{"formula": "Cu2CdGeSe2S2(010) surface", "sg": "Pmn21", "xc": "DFT (r2SCAN)", "surface energy [J/m²]": 0.25}